Calculated properties

GGA-PBE run on Al1 In3 P4 [P-43m], (001)-plane biaxial strain: +2.4% finished: average volume per atom = 25.6 A^3/atom
rVV10 run on C5 Si4 Ti2 [R-3m] finished: average volume per atom = 11.0 A^3/atom
GGA-PBE run on Si7 Sn5 [Cm] finished: average volume per atom = 26.8 A^3/atom
GGA-PBEsol run on zinc tin nitride [R3m], under an applied pressure of 3 GPa finished: average volume per atom = 13.2 A^3/atom